Relaxed structures from a DFT study of CH3CH2O adsorbed on Ru(0001) precovered with 5.9 Cl per nm²

They can include metastable forms and reference structures, such as a clean host or a free molecule. Learned potentials proposed many of the starting structures, and made any amorphous part.

A slab (C2Cl6H5ORu64), relaxed in rev-vdW-DF2 with the first 32 atoms held:
78
Lattice="10.8425 0 0 -5.4212 9.3898 0 0 0 25" pbc="T T F"
Ru 0 1.565 6
Ru 2.711 1.565 6
Ru 5.421 1.565 6
Ru 8.132 1.565 6
Ru -1.355 3.912 6
Ru 1.355 3.912 6
Ru 4.066 3.912 6
Ru 6.777 3.912 6
Ru -2.711 6.26 6
Ru 0 6.26 6
Ru 2.711 6.26 6
Ru 5.421 6.26 6
Ru -4.066 8.607 6
Ru -1.355 8.607 6
Ru 1.355 8.607 6
Ru 4.066 8.607 6
Ru 1.355 0.783 8.138
Ru 4.066 0.783 8.138
Ru 6.777 0.783 8.138
Ru 9.487 0.783 8.138
Ru 0 3.13 8.138
Ru 2.711 3.13 8.138
Ru 5.421 3.13 8.138
Ru 8.132 3.13 8.138
Ru -1.355 5.477 8.138
Ru 1.355 5.477 8.138
Ru 4.066 5.477 8.138
Ru 6.777 5.477 8.138
Ru -2.711 7.825 8.138
Ru 0 7.825 8.138
Ru 2.711 7.825 8.138
Ru 5.421 7.825 8.138
Ru -2.709 6.25 10.249
Ru 0.016 1.557 10.278
Ru 2.712 1.564 10.273
Ru 5.42 1.558 10.27
Ru 8.132 1.565 10.275
Ru -1.347 3.911 10.267
Ru 1.373 3.906 10.283
Ru 4.062 3.918 10.279
Ru 6.78 3.914 10.276
Ru 5.426 6.248 10.28
Ru -0.002 6.255 10.275
Ru 2.724 6.267 10.265
Ru -4.069 8.61 10.274
Ru -1.348 8.612 10.276
Ru 1.358 8.604 10.263
Ru 4.063 8.598 10.269
Ru 4.069 0.774 12.319
Ru 6.746 0.81 12.33
Ru 9.498 0.751 12.305
Ru -0.036 3.144 12.324
Ru 5.46 3.122 12.323
Ru 8.179 3.144 12.325
Ru -1.378 5.491 12.318
Ru 1.375 5.468 12.301
Ru 4.054 5.476 12.328
Ru 6.796 5.492 12.325
Ru -2.701 7.783 12.308
Ru 0.035 7.848 12.326
Ru 2.665 7.839 12.335
Ru 5.402 7.83 12.315
Ru 1.346 0.755 12.378
Ru 2.723 3.137 12.386
O 2.786 1.513 13.82
Cl 2.762 4.789 14.293
Cl -2.778 6.316 14.284
Cl 5.27 9.223 14.307
Cl 6.257 2.153 14.388
Cl -1.172 3.173 14.419
Cl 1.338 7.904 14.395
C 2.815 1.567 15.272
H 3.542 2.35 15.539
H -1.228 9.306 15.484
H 1.811 1.889 15.593
H -2.953 8.846 15.611
C 3.206 0.231 15.855
H 3.264 0.321 16.951

A slab (C2Cl6H5ORu64), relaxed in rev-vdW-DF2 with the first 32 atoms held:
78
Lattice="10.8425 0 0 -5.4212 9.3898 0 0 0 25" pbc="T T F"
Ru 0 1.565 6
Ru 2.711 1.565 6
Ru 5.421 1.565 6
Ru 8.132 1.565 6
Ru -1.355 3.912 6
Ru 1.355 3.912 6
Ru 4.066 3.912 6
Ru 6.777 3.912 6
Ru -2.711 6.26 6
Ru 0 6.26 6
Ru 2.711 6.26 6
Ru 5.421 6.26 6
Ru -4.066 8.607 6
Ru -1.355 8.607 6
Ru 1.355 8.607 6
Ru 4.066 8.607 6
Ru 1.355 0.783 8.138
Ru 4.066 0.783 8.138
Ru 6.777 0.783 8.138
Ru 9.487 0.783 8.138
Ru 0 3.13 8.138
Ru 2.711 3.13 8.138
Ru 5.421 3.13 8.138
Ru 8.132 3.13 8.138
Ru -1.355 5.477 8.138
Ru 1.355 5.477 8.138
Ru 4.066 5.477 8.138
Ru 6.777 5.477 8.138
Ru -2.711 7.825 8.138
Ru 0 7.825 8.138
Ru 2.711 7.825 8.138
Ru 5.421 7.825 8.138
Ru 0.009 1.554 10.282
Ru 2.714 1.565 10.276
Ru 5.414 1.552 10.27
Ru 8.137 1.565 10.259
Ru -1.351 3.91 10.261
Ru 1.371 3.896 10.282
Ru 4.061 3.918 10.277
Ru 6.78 3.919 10.258
Ru -2.705 6.254 10.262
Ru -0.007 6.262 10.276
Ru 2.727 6.267 10.269
Ru 5.431 6.256 10.277
Ru -4.06 8.615 10.283
Ru -1.35 8.606 10.286
Ru 1.356 8.599 10.264
Ru 4.063 8.603 10.274
Ru 4.067 0.772 12.328
Ru 6.767 0.797 12.308
Ru 9.494 0.776 12.313
Ru 5.46 3.133 12.309
Ru 8.117 3.122 12.303
Ru -0.041 3.156 12.329
Ru -1.343 5.439 12.326
Ru 1.383 5.475 12.288
Ru 4.063 5.479 12.323
Ru 6.794 5.499 12.323
Ru -2.705 7.763 12.333
Ru 0.025 7.843 12.337
Ru 2.666 7.844 12.335
Ru 5.398 7.835 12.317
Ru 1.343 0.78 12.393
Ru 2.737 3.138 12.392
O 2.826 1.519 13.838
Cl 10.637 0.068 14.318
Cl 6.748 2.409 14.28
Cl 2.888 4.799 14.312
Cl -0.601 4.317 14.389
Cl -3.532 6.655 14.381
Cl 1.341 7.942 14.394
C 2.933 1.609 15.284
H 3.691 2.381 15.492
H -1.156 9.306 15.453
H 1.955 1.965 15.648
H -2.878 8.912 15.728
C 3.321 0.28 15.886
H 3.466 0.406 16.97

A slab (C2Cl6H5ORu64), relaxed in rev-vdW-DF2 with the first 32 atoms held:
78
Lattice="10.8425 0 0 -5.4212 9.3898 0 0 0 25" pbc="T T F"
Ru 0 1.565 6
Ru 2.711 1.565 6
Ru 5.421 1.565 6
Ru 8.132 1.565 6
Ru -1.355 3.912 6
Ru 1.355 3.912 6
Ru 4.066 3.912 6
Ru 6.777 3.912 6
Ru -2.711 6.26 6
Ru 0 6.26 6
Ru 2.711 6.26 6
Ru 5.421 6.26 6
Ru -4.066 8.607 6
Ru -1.355 8.607 6
Ru 1.355 8.607 6
Ru 4.066 8.607 6
Ru 1.355 0.783 8.138
Ru 4.066 0.783 8.138
Ru 6.777 0.783 8.138
Ru 9.487 0.783 8.138
Ru 0 3.13 8.138
Ru 2.711 3.13 8.138
Ru 5.421 3.13 8.138
Ru 8.132 3.13 8.138
Ru -1.355 5.477 8.138
Ru 1.355 5.477 8.138
Ru 4.066 5.477 8.138
Ru 6.777 5.477 8.138
Ru -2.711 7.825 8.138
Ru 0 7.825 8.138
Ru 2.711 7.825 8.138
Ru 5.421 7.825 8.138
Ru 0.01 1.553 10.286
Ru 2.713 1.561 10.275
Ru 5.415 1.552 10.268
Ru 8.137 1.562 10.261
Ru -1.352 3.913 10.26
Ru 1.369 3.896 10.28
Ru 4.062 3.916 10.273
Ru 6.782 3.915 10.254
Ru -2.702 6.253 10.261
Ru -0.007 6.262 10.276
Ru 2.727 6.267 10.268
Ru 5.429 6.257 10.273
Ru -4.062 8.623 10.287
Ru -1.347 8.603 10.287
Ru 1.357 8.597 10.265
Ru 4.067 8.603 10.278
Ru 4.069 0.769 12.324
Ru 6.766 0.792 12.309
Ru 9.505 0.777 12.317
Ru 5.461 3.131 12.306
Ru 8.116 3.124 12.302
Ru -0.045 3.163 12.327
Ru -1.342 5.446 12.329
Ru 1.383 5.477 12.288
Ru 4.057 5.471 12.32
Ru 6.785 5.488 12.307
Ru -2.711 7.774 12.324
Ru 0.028 7.841 12.342
Ru 2.678 7.842 12.335
Ru 5.424 7.797 12.322
Ru 1.326 0.792 12.435
Ru 2.741 3.133 12.38
O 2.853 1.52 13.837
Cl 6.742 2.429 14.283
Cl 2.868 4.812 14.31
Cl -3.957 6.874 14.287
Cl -0.225 0.527 14.418
Cl -0.645 4.367 14.388
Cl 1.359 7.995 14.39
C 2.989 1.613 15.28
H -1.148 9.272 15.443
H 3.774 2.363 15.468
H 2.03 2.001 15.661
H -2.88 8.932 15.735
C 3.344 0.276 15.884
H 3.503 0.401 16.966

A slab (C2Cl6H5ORu64), relaxed in rev-vdW-DF2 with the first 32 atoms held:
78
Lattice="10.8425 0 0 -5.4212 9.3898 0 0 0 25" pbc="T T F"
Ru 0 1.565 6
Ru 2.711 1.565 6
Ru 5.421 1.565 6
Ru 8.132 1.565 6
Ru -1.355 3.912 6
Ru 1.355 3.912 6
Ru 4.066 3.912 6
Ru 6.777 3.912 6
Ru -2.711 6.26 6
Ru 0 6.26 6
Ru 2.711 6.26 6
Ru 5.421 6.26 6
Ru -4.066 8.607 6
Ru -1.355 8.607 6
Ru 1.355 8.607 6
Ru 4.066 8.607 6
Ru 1.355 0.783 8.138
Ru 4.066 0.783 8.138
Ru 6.777 0.783 8.138
Ru 9.487 0.783 8.138
Ru 0 3.13 8.138
Ru 2.711 3.13 8.138
Ru 5.421 3.13 8.138
Ru 8.132 3.13 8.138
Ru -1.355 5.477 8.138
Ru 1.355 5.477 8.138
Ru 4.066 5.477 8.138
Ru 6.777 5.477 8.138
Ru -2.711 7.825 8.138
Ru 0 7.825 8.138
Ru 2.711 7.825 8.138
Ru 5.421 7.825 8.138
Ru 0.005 1.565 10.274
Ru 2.706 1.579 10.277
Ru 5.441 1.57 10.263
Ru 8.131 1.56 10.273
Ru -1.348 3.909 10.272
Ru 1.362 3.913 10.275
Ru 4.072 3.902 10.278
Ru 6.78 3.919 10.28
Ru 5.434 6.25 10.265
Ru -2.707 6.256 10.268
Ru 0.007 6.26 10.28
Ru 2.706 6.252 10.265
Ru -4.06 8.609 10.266
Ru -1.353 8.59 10.276
Ru 1.353 8.605 10.261
Ru 4.074 8.606 10.259
Ru 1.352 0.743 12.332
Ru 6.776 0.735 12.33
Ru 4.081 0.813 12.286
Ru 9.486 0.796 12.319
Ru 0.018 3.127 12.325
Ru 5.408 3.112 12.331
Ru 8.137 3.087 12.323
Ru -1.388 5.497 12.332
Ru 1.356 5.47 12.323
Ru 4.089 5.509 12.314
Ru 6.812 5.474 12.341
Ru 0.026 7.843 12.332
Ru 2.727 7.811 12.305
Ru 5.41 7.813 12.305
Ru -2.735 7.852 12.329
Ru 2.736 3.147 12.419
O 4.164 2.35 13.873
Cl 1.326 4.109 14.328
Cl 4.093 7.026 14.269
Cl 9.152 2.032 14.358
Cl -2.709 5.432 14.391
Cl 0.709 8.944 14.392
Cl -3.3 9.107 14.389
C 4.198 2.353 15.319
H 6.099 3.373 15.461
H 4.677 4.456 15.524
H 4.585 1.367 15.624
H 3.157 2.442 15.669
C 5.068 3.476 15.834
H 5.095 3.447 16.934

A slab (C2Cl6H5ORu64), relaxed in rev-vdW-DF2 with the first 32 atoms held:
78
Lattice="10.8425 0 0 -5.4212 9.3898 0 0 0 25" pbc="T T F"
Ru 0 1.565 6
Ru 2.711 1.565 6
Ru 5.421 1.565 6
Ru 8.132 1.565 6
Ru -1.355 3.912 6
Ru 1.355 3.912 6
Ru 4.066 3.912 6
Ru 6.777 3.912 6
Ru -2.711 6.26 6
Ru 0 6.26 6
Ru 2.711 6.26 6
Ru 5.421 6.26 6
Ru -4.066 8.607 6
Ru -1.355 8.607 6
Ru 1.355 8.607 6
Ru 4.066 8.607 6
Ru 1.355 0.783 8.138
Ru 4.066 0.783 8.138
Ru 6.777 0.783 8.138
Ru 9.487 0.783 8.138
Ru 0 3.13 8.138
Ru 2.711 3.13 8.138
Ru 5.421 3.13 8.138
Ru 8.132 3.13 8.138
Ru -1.355 5.477 8.138
Ru 1.355 5.477 8.138
Ru 4.066 5.477 8.138
Ru 6.777 5.477 8.138
Ru -2.711 7.825 8.138
Ru 0 7.825 8.138
Ru 2.711 7.825 8.138
Ru 5.421 7.825 8.138
Ru -1.362 3.91 10.249
Ru 0.007 1.554 10.275
Ru 2.714 1.564 10.278
Ru 5.421 1.557 10.284
Ru 8.128 1.573 10.278
Ru 1.368 3.909 10.277
Ru 4.069 3.907 10.28
Ru 6.78 3.908 10.275
Ru 5.428 6.246 10.281
Ru -2.704 6.262 10.266
Ru -0.002 6.252 10.272
Ru 2.717 6.257 10.253
Ru -4.058 8.62 10.278
Ru -1.348 8.617 10.282
Ru 1.367 8.606 10.262
Ru 4.06 8.609 10.266
Ru 6.774 0.754 12.319
Ru 9.49 0.764 12.312
Ru 2.711 3.133 12.325
Ru 8.155 3.146 12.325
Ru -0.023 3.157 12.313
Ru 5.447 3.169 12.343
Ru -1.35 5.454 12.313
Ru 1.391 5.487 12.318
Ru 4.032 5.479 12.327
Ru 6.811 5.501 12.326
Ru -2.716 7.775 12.331
Ru 0.007 7.838 12.305
Ru 2.706 7.794 12.314
Ru 5.408 7.846 12.301
Ru 1.331 0.791 12.381
Ru 4.083 0.775 12.395
O 2.709 1.626 13.821
Cl 10.607 0.002 14.318
Cl -1.309 3.872 14.28
Cl 2.685 6.299 14.291
Cl 0.149 9.265 14.287
Cl -3.419 6.76 14.397
Cl 5.577 3.519 14.639
C 2.748 1.562 15.275
H 2.425 0.545 15.552
H 3.801 1.702 15.56
H 0.817 2.492 15.604
H 2.201 3.63 15.555
C 1.871 2.631 15.879
H 1.952 2.584 16.976
